Ca2Ni3CuSi2 in P3m1, trigonal by GGA-PBEsol => volume 17 Å³ per atom
Cr2B in I4/mcm, tetragonal by mBEEF (remark: doubtful: it includes the strain energy of another functional's geometry) => formation energy -0.1 eV per atom